First-principles data

When Ca-doped wurtzite ZnO with Ca on 8.33% of cation sites ((0001) film, +1% biaxial strain, Zn44Ca4O48 SQS cell, homogeneous polarization switching via the h-BN-like structure) is calculated with r2SCAN+rVV10 (remark: this method missed its lab check; real films switch at far lower fields), the intrinsic coercive field from max. dE/dP along the path, forward switching is 21.4 MV/cm and the intrinsic coercive field for backward switching, from the steepest slope of the energy path is 21.3 MV/cm.

We ran r2SCAN+rVV10 on polar orthorhombic (Pca21) Hf0.5Zr0.5O2 (clamped to the polar phase's (101) plane at +2% biaxial strain, in its own lowest orientation, one quasi-random Hf16Zr16O64 cell) and found that its volume per cation is 34.26 Å^3 and its mean biaxial stress (tension positive) is 6.9 GPa.

We ran r2SCAN+rVV10 on the reaction WF6 → WF5* + F* (dissociative adsorption) on clean Ge(100)-p(2×2) with buckled dimers (1.28 nm² simulation cell) and found that its length of the newly formed W-Ge bond in the product is 2.60 angstrom and its length of the newly formed F-Ge bond in the product is 1.77 angstrom.

We ran DFT-r2SCAN on yttrium-doped HfO2 in the polar Pca2_1 phase, Y on 6.25% of cation sites with compensating V_O on 1.56% of O sites ((111) film, -2% biaxial strain, Hf30Y2O63 SQS cell, homogeneous polarization switching with polar and spacer layers interchanged) (remark: not checked against measurements) and found that its ferroelectric switching barrier is 59.1 meV per formula unit, its energy difference between the reversed and initial states at fixed dopant positions is 18.2 meV per formula unit and its spontaneous polarisation along c, taken as half the switched charge is 51.4 μC/cm2.

When out-diffusion of phosphorus at the (111) face of rhodium (1.8 phosphorus atoms per square nanometre, from its most stable site 2.15 to 4.3 Å down to its most stable site on the surface) is calculated with rev-vdW-DF2 (remark: not checked against measurements; the saddle leads to a state with a displaced host atom), the overall activation barrier Ea (not ZPE-corrected) is 0.80 eV, the zero-point energy (ZPE) contribution to the activation barrier is -0.04 eV and the prefactor of the rate constant at 300 °C is 1e+13 s⁻¹.

We ran r2SCAN ΔSCF on r2SCAN+rVV10 geometries on a C atom (bonded to H and 2 C, and to W of the surface; C-C 1.47 to 1.49 Å, C-surface W 2.11 Å) of intact adsorbed Mo(C6H6)2 on bare W(110) (coverage 0.88 per nm²) (remark: its lab check passed, but had no case like this; partly dissociated, with a bond stretched by over 18%) and found that its C 1s binding energy (referenced to the Fermi level, calibrated to one measured line) is 283.95 eV.

When the Cl⁻ + ScCl2·THF channel in gas-phase DEA to the adduct ScCl3·THF (thf: tetrahydrofuran) is calculated with PBE0-D3(BJ)//ωB97X-D3(BJ) (remark: not checked against measurements), the thermochemical threshold Eth(0 K) is 1.68 eV.

We ran r2SCAN on r2SCAN+rVV10 geometries on 2H-WS2 (P63/mmc) with Sb on 6.25% of the S sites (2.3×10²¹ cm⁻³) (bulk layered crystal, periodic array of neutral dopants, at the undoped r2SCAN+rVV10 lattice, no spin-orbit coupling) (remark: not checked against measurements; its carriers are neither clearly free nor bound) and found that its magnetic moment per dopant atom is 0.57 Bohr magnetons, its spin magnetic moment at the Sb site is 0.13 Bohr magnetons and its spin moment on the atoms adjacent to Sb is 0.16 Bohr magnetons.

When aqueous Al-N scission with HF as the etching species (AlCl2(H2O)-NHAl(OH)2(H2O) cluster for AlN) (with 3 extra explicit water molecules and 1 M etchant, route where the new group first attaches to the metal) is calculated with ωB97M-V/SMD//B3LYP-D4 (remark: this method missed its lab check; the metal has fewer neighbors than in many solids, so may react far more easily than its film; the metal may hold too few waters; ωB97M-V's barriers on metals are below measured ones; forms with a further bridge, which can be much lower, were left out), the ΔG‡ at 25 °C (maximum rise in G from the reactants or any prior minimum) is 63.4 kJ/mol and the log10 of the pseudo-first-order Eyring rate constant per bond in s⁻¹ at 25 °C and 1 mol/L etchant is 1.7.

When an O atom (bonded to 2 Ga and 2 Zn at 1.93 to 2.15 Å) in amorphous In-Ga-Zn oxide (In:Ga:Zn = 1:4:1) (defect-free, quenched sample 5) is calculated with HSE06 on r2SCAN geometries (remark: such values missed their lab check; a learned potential made the glass), the electric quadrupole coupling constant C_Q of the O-17 nucleus is -2.03 MHz.

When a defect pair of a C atom occupying an O lattice site and a Ta atom occupying a Hf lattice site (CO–TaHf) in baddeleyite-type hafnia (charge +2, spin 1/2, on the O site with 3 Hf at a mean 2.08 Å, about C1 symmetry, nucleus: Hf with 7 O at 2.03 to 2.24 Å, 3.11 Å from the atom with the most spin) is calculated with r2SCAN on HSE06 geometries (remark: hardly checked against measurements for such a metal; the isotropic part lacks core polarization), the A_iso(¹⁷⁷Hf) is 27.7 MHz and the ¹⁷⁷Hf dipolar HFC A_dip (A∥ = A_iso + 2A_dip) is 1.81 MHz.

We ran PBEsol on r2SCAN+rVV10 geometries on perovskite CaTiO3 with 1 In for Ti and 1 interstitial H in 8 formula units (lowest arrangement found, stress-free, space group P1, pseudocubic axes a ≤ b ≤ c) (remark: not checked against measurements) and found that its mean Z*aa(In) is 3.93 e, its average In Born charge Z* parallel to b is 4.01 e, its site-averaged BEC of In along c is 4.05 e, its mean Z*aa(O) is -2.85 e, its average O Born charge Z* parallel to b is -2.79 e and its site-averaged BEC of O along c is -2.75 e.

When an O atom (bonded to 3 In; 3.00 Å from the defect) at an O vacancy holding one H (charge +1; as H on metal; the missing O was bonded to 3 In; nearest metals In at 1.9 Å, In at 2.0 Å, In at 2.1 Å, In at 3.6 Å and In at 3.7 Å) in amorphous In-Zn oxide (In:Zn = 5:1) is calculated with HSE06 on r2SCAN geometries (remark: such values missed their lab check; a learned potential made the glass), the electric quadrupole coupling constant C_Q of the O-17 nucleus is 5.90 MHz.

When a defect pair of a Mg atom occupying an Al lattice site and a Sc atom occupying an Al lattice site (MgAl–ScAl) in w-aluminum nitride (charge 0, spin 1/2, about Cs symmetry, nucleus: Mg with 4 N at 1.99 to 2.21 Å, part of the defect, 2.21 Å from the atom with the most spin) is calculated with r2SCAN on HSE06 geometries (remark: the isotropic part lacks core polarization), the isotropic HFCC of magnesium-25 is 7.00 MHz and the anisotropic ²⁵Mg hyperfine coupling constant b (A∥ = a + 2b) is -1.47 MHz.

We ran HSE06 on r2SCAN+rVV10 geometries on AbbA–BccB–CbbC–BaaB-stacked 4L GaSe (stacking notation starts at the bottom, capitals mark anions) (remark: not checked against measurements) and found that its top of the valence band at 0.08 of the distance from Γ to M referred to the vacuum level above is -5.750 eV, its VBM weight on layer 1 from the bottom is 13 %, its VBM weight on layer 2 from the bottom is 35 %, its VBM weight on layer 3 from the bottom is 37 %, its VBM weight on layer 4 from the bottom is 15 % and its energy of the conduction band bottom at the zone centre with the top-side vacuum level set to zero is -3.618 eV.

We ran PBEsol with a finer k-mesh on r2SCAN+rVV10 geometries on a shorted metal/ferroelectric/metal capacitor with P4mm PbTiO3 (001) on SrO-ended SrRuO3(001) (bottom) and under SrO-ended SrVO3(001) (top) (17 cation planes thick, ending in TiO2, cubic perovskite SrRuO3 and cubic perovskite SrVO3 strained to fit the film, abrupt single-domain model, polarized away from the top interface, reached by spontaneous reversal from the opposite polarity) (remark: the same calculation in HSE06 missed its lab check; carriers spilled into the film in r2SCAN+rVV10, so barriers and fields reflect a pinned band edge, not the interface) and found that its Φn (P pointing away from the interface) is 0.87 eV, its φBn at the interface where P points from the film into the electrode is -0.18 eV, its EF − EV at the interface that the polarisation points away from is 0.75 eV and its Φp (P pointing toward the interface) is 1.79 eV.

When the ligand transfer F* + Hacac → acac* + HF, which hands acac to a top Ga atom (originally bonded to 3 N and 3 F) on GaN(0001), with three F for every four top Ga atoms (1.40 nm² cell) is calculated with transition-state theory on r2SCAN+rVV10 (remark: this method missed its lab check on barriers; a higher saddle may lie on the way; other bonds change too; the barrier may be largely the molecule's release from another site; the polar slab has an unscreened field; the products lie above the transition state), the log10 of the first-order rate constant in s⁻¹ for reaction of the adsorbed reactant at 150 °C is 8.0, the log10 of the first-order rate constant in s⁻¹ for reaction of the adsorbed reactant at 250 °C is 8.9 and the log10 of the first-order rate constant in s⁻¹ for reaction of the adsorbed reactant at 350 °C is 9.5.

When the ligand transfer F* + SiCl(CH3)3 → Cl* + SiF(CH3)3, which hands Cl to a top Mg atom (originally bonded to 5 F) on (110) MgF2 surface (in-plane supercell area: 1.58 nm2) is calculated with HSE06-D3(BJ)//r2SCAN+rVV10 (remark: not checked against measurements), the adsorption energy of the unreacted molecule (negative = exothermic) is -1.09 eV and the reaction energy to the adsorbed products, referenced to the separated reactants, excluding desorption is -0.74 eV.

When gaseous Hf(OMe)4(PMe3) (name: tetramethoxo(trimethylphosphine)hafnium) is calculated with binary-encounter-Bethe (BEB) theory on G0W0 levels//ωB97X-D3(BJ) (remark: not checked against measurements), the 10 eV total electron ionisation (EI) cross-section is 0.310 Å², the 12 eV total electron ionisation (EI) cross-section is 2.04 Å², the 15 eV total electron ionisation (EI) cross-section is 5.54 Å², the 20 eV total electron ionisation (EI) cross-section is 14.1 Å², the 30 eV total electron ionisation (EI) cross-section is 26.3 Å² and the 50 eV total electron ionisation (EI) cross-section is 36.4 Å².

We ran r2SCAN+rVV10 on the ligand transfer F* + SiCl4 → Cl* + SiFCl3, which hands Cl to the added Zn atom (originally bonded to 5 F) on ZnF2(110) with one added ZnF2 unit (in-plane supercell area: 1.65 nm2) (remark: the product has a lower form) and found that its zero-point contribution to the reaction energy with reactants and products both at infinite separation is 0.00 eV.

We ran r2SCAN+rVV10//rev-vdW-DF2 on CO adsorbed on the Ru/Si-terminated (110) facet of RuSi with CsCl-type structure at an Si precoverage of 14.4 per nm² (periodic surface cell of 0.97 square nanometres) (remark: the same calculation in rev-vdW-DF2 missed its lab check on clean surfaces; an adsorbed state may be short-lived) and found that its binding energy to the surface (negative if bound) is -0.59 eV and its change in E_ads with respect to the pristine surface (positive = less strongly bound) is 1.28 eV.

When gas-phase HF activation by Rh(CH2CHCH2)(CO)2 through oxidative addition to yield RhH(CH2CHCH2)F(CO)2 is calculated with ωB97M-V//ωB97X-D3(BJ) (remark: this method missed its lab check on transition metals' reaction enthalpies; the path may end in a higher isomer of the product), the 298 K reaction enthalpy is 41.6 kJ/mol, the Gibbs free energy change for the reaction at 100 °C and 1 bar is 97.2 kJ/mol, the Gibbs free energy change for the reaction at 200 °C and 1 bar is 112.2 kJ/mol, the Gibbs free energy change for the reaction at 300 °C and 1 bar is 127.1 kJ/mol and the Gibbs free energy change for the reaction at 400 °C and 1 bar is 142.0 kJ/mol.

When one triplet O2 molecule in a-SnO2 (at one cell's bottleneck, in a ring of 6 Sn and 6 O atoms, centred 1.28 Å from the nearest atom of the undisturbed glass, closest contact O to O 2.15 Å, at the transition state) is calculated with r2SCAN+rVV10 (remark: a learned potential made the glass; bonds of the glass change; the search can miss sites where the gas takes an electron or reacts; a lower path may be missing; the top is approximate, as no saddle converged), the net AIM charge on the molecule is -0.26 e, the fraction of the gas-phase spin moment remaining localized on the molecule is 0.82, the molecular bond length d is 1.250 angstrom, the greatest distance moved by any atom of the glass is 1.29 angstrom and the strain energy stored in the glass is 2.79 eV.

When the V_Mo–Ar complex in trimolybdenum silicide (Pm-3n) (Ar with 10 Mo and 4 Si neighbors) is calculated with r2SCAN+rVV10 on rescaled r2SCAN geometries (remark: not checked against measurements; the small cell strains the interstitial, raising its energy), the vacancy trapping energy of interstitial argon neglecting zero-point energy (positive when trapping is favorable) is 7.13 eV and the trapping energy of interstitial argon at the vacancy (positive if trapping is favourable, including r2SCAN zero-point energy) is 7.14 eV.